First-principles data

Within optB86b-vdW on r²SCAN geometries, Cu on Ru's site in Ru (P63/mmc) (remark: not checked against measurements) is found to have a heat of solution of Cu from bulk copper of 0.94 eV.

one extra Ru atom in phosphosilicate glass whose P:Si atomic ratio is 1:8 (q = +1 e, Fermi level in mid-gap, arithmetic mean over the global-minimum sites of the cells) was studied in HSE06 on r²SCAN geometries (remark: not checked against measurements; the glass is a bond-switching model), where its solution energy with a gas-phase Ru atom as reference equals -1.87 eV.

an extra Ge atom in fluorosilicate glass (SiOF) with 7% F (charge +1, Fermi level at mid-gap, mean over cells' lowest sites) was studied in r²SCAN+rVV10 on r²SCAN geometries (remark: not checked against measurements; the glass is a bond-switching model), where its heat of solution relative to bulk Ge equals 2.85 eV and its solution energy with a gas-phase Ge atom as reference equals -1.21 eV.

A Pt atom occupying a Si lattice site (Pt$_{Si}$) in tetragonal molybdenum disilicide (MoSi$_{2}$) (I4/mmm) (element-rich limits at μ$_{i}$ = μ$_{i}$(pure element) or where a vacancy formation energy reaches zero, other compounds neglected) was studied in PBEsol on r²SCAN geometries (remark: not checked against measurements; may not be converged with the cell's size), where its E$_{sol}$(Pt), Mo-rich, μ_Pt = E$_{bulk}$(Pt) equals 1.40 eV and its E$_{sol}$(Pt), Si-rich, μ_Pt = E$_{bulk}$(Pt) equals 2.31 eV.

F at a vacancy trap site in cubic rhodium metal (Rh) (Fm$\bar{3}$m) (F coordinated by 9 Rh, vacancy formation energy included, F referenced to gas-phase F$_{2}$) was studied in RPBE on rescaled r²SCAN geometries (remark: not checked against measurements), where its energy of solution ΔE$_{sol}$ (ZPE not included) equals 1.34 eV and its solution energy E$_{sol}$ with r²SCAN ZPE equals 1.33 eV.

Within HSE06 on r²SCAN geometries, an extra Co atom in fluorosilicate glass (SiOF) with 7% F (q = +1 e, Fermi level in mid-gap, arithmetic mean over the global-minimum sites of the cells) (remark: not checked against measurements; the glass is a bond-switching model) is found to have a solution energy with a gas-phase Co atom as reference of -1.78 eV.

Mg on Ti's site in TiAl3 (I4/mmm) (rich limits set by the pure elements or spontaneous vacancies, ignoring other compounds) was studied in optB86b-vdW on r²SCAN geometries (remark: not checked against measurements), where its E$_{sol}$(Mg), Ti-rich, μ_Mg = E$_{bulk}$(Mg) equals 2.01 eV and its E$_{sol}$(Mg), Al-rich, μ_Mg = E$_{bulk}$(Mg) equals 0.39 eV.

A Mn atom occupying a Si lattice site (Mn$_{Si}$) in hexagonal tantalum disilicide (TaSi$_{2}$) (P6$_{2}$22) (element-rich limits at μ$_{i}$ = μ$_{i}$(pure element) or where a vacancy formation energy reaches zero, other compounds neglected) was studied in PBEsol on r²SCAN geometries (remark: not checked against measurements), where its E$_{sol}$(Mn), Ta-rich, μ_Mn = E$_{bulk}$(Mn) equals 0.55 eV and its E$_{sol}$(Mn), Si-rich, μ_Mn = E$_{bulk}$(Mn) equals 1.42 eV.